Computed values

| formula | symmetry | case | functional | density of states within about 0.2 eV of the Fermi level [states/eV per atom] | spin polarisation near the Fermi level [%] | largest spin moment on one atom [μB] |
|---|---|---|---|---|---|---|
| Fe2Au3Ni3 | Pmmm | on the lattice of Fe2Pt3Ni3 | PBEsol | 1.211 | -74.50 | 2.861 |